Computed values

H-passivated Si(001)-(2×1), reaction Si2H6(g) + H* → SiH3* + SiH4(g) (exchange with a surface group; the molecule's Si atom gives one of its own H atoms to the leaving group, and takes the surface's) at a surface Si atom, cell cross-section 2.36 nm² parallel to the surface / ωB97M-V//r2SCAN+rVV10 with a CCSD(T) cluster correction (remark: not checked against measurements) / forward reaction barrier from the adsorbed state 2.03 eV / ΔE‡ measured from the infinitely separated reactants 1.55 eV / E_a,rev (from adsorbed products) 2.08 eV / overall kinetic barrier for reaction and desorption (largest cumulative climb between any state and a later one) 2.03 eV
pristine TiN(100), reaction Ru(chd)(CO)3 → Ru(chd)(CO)2* + CO* (Ru(chd)(CO)3 = tricarbonyl(1,3-cyclohexadiene)ruthenium) at a full inhibitor layer of butanal (bound by butanal → C4H7O* + ½ H2; 5.6 per nm²), less one molecule per cell,, cell footprint 1.78 nm² / rev-vdW-DF2//r2SCAN+rVV10 (remark: not checked against measurements; its electronic state is in doubt) / transition-state energy relative to the adsorbed state 2.15 eV
fluorine-terminated m-ZrO₂(1̄11) with a F surface density of 18.0 nm⁻², ligand transfer F* + SiCl2(CH3)2 → Cl* + SiFCl(CH3)2, which hands Cl to a top Zr atom (originally bonded to 5 F and 3 O), simulation cell with a 1.33 nm² cross-section parallel to the surface / ωB97M-V//r2SCAN+rVV10 (remark: r2SCAN+rVV10 missed its lab check on barriers; the starting site has a lower form; the surface is metastable, as it has a lower form) / intrinsic barrier from the adsorbed state 1.11 eV / relative energy of the transition state, with the separated reactants as zero 0.50 eV / reverse activation barrier relative to the adsorbed products 1.07 eV
clean Mo(110), reaction MoOCl4 → MoCl4* + O* at a full inhibitor layer of butanal (bound by butanal → C4H7O* + ½ H2; 5.9 per nm²), cell footprint 1.54 nm² / r2SCAN+rVV10 (remark: not checked against measurements; an unconfirmed saddle; its electronic state is in doubt; the adsorbed precursor is ionized, so this holds only at about one per cell) / transition-state energy relative to the adsorbed state 1.90 eV
a-Si₃N₄ surface model with 4.3 NH₂ sites and 4.3 NH sites per nm², etch step (*N)3Si(NH2) + H2O(g) → (*N)2Si(NH2)(OH) + *NH (H2O breaking the Si-N back bond), Si center with Si-N distances of 1.72, 1.75, 1.77 and 1.77 Å before reaction, 1.77 Å bond cleaved, 1.16 nm² simulation cell / r2SCAN+rVV10 (remark: this method missed its lab check on barriers; a lower path may exist; its edge-sharing tetrahedra may be unusually reactive; one patch of a glass that a learned potential made; one site of one small amorphous model; the surface is metastable, as it has a lower form) / ΔE‡ relative to the adsorbed reactants 2.37 eV / transition-state energy minus the sum of the isolated reactant energies 1.64 eV / reverse barrier 0.84 eV
germanium (100) surface in the 2×1 reconstruction with one chlorine atom at each end of every dimer, etch step (*Ge)2(*GeCl)GeCl + MeOH(g) → (*Ge)2(*GeCl)Ge(OCH3) + HCl(g) (MeOH replacing Cl), computational cell spanning 1.28 nm² in the surface plane / r2SCAN+rVV10 (remark: this method missed its lab check on barriers; the saddle may be that of another motion) / ΔE‡ relative to the adsorbed reactants 0.70 eV / transition-state energy minus the sum of the isolated reactant energies 0.30 eV / E_a,rev (from adsorbed products) 0.13 eV / overall barrier height (greatest energy of any state above any preceding one, desorption steps included) 0.84 eV
bare a-InGaZnO₄, etch step *In + *OH + HCl(g) → *In-Cl + H2O(g) (HCl turning OH into H2O, with its Cl going to In; once the site has reacted with 1 HCl), simulation cell with a 1.16 nm² cross-section parallel to the surface / HSE06-D3(BJ)//r2SCAN+rVV10 (remark: not checked against measurements; one patch of a glass that a learned potential made; the reference surface relaxed to a lower form) / intrinsic barrier from the adsorbed state 0.42 eV / relative energy of the transition state, with the separated reactants as zero -0.21 eV
N-adatom 2×2 surface of AlN(0001), covered with H, reaction Ga(CH3)3(g) + H* → Ga(CH3)2* + CH4(g) (exchange with a surface group; the molecule's C atom bonds to the surface group's H atom, and the rest of the molecule stays on the surface) at a surface N adatom, cell cross-section 1.00 nm² parallel to the surface / ωB97M-V//r2SCAN+rVV10 (remark: not checked against measurements; a higher saddle may lie on the way) / forward reaction barrier from the adsorbed state 1.66 eV / ΔE‡ measured from the infinitely separated reactants 0.63 eV / E_a,rev (from adsorbed products) 1.88 eV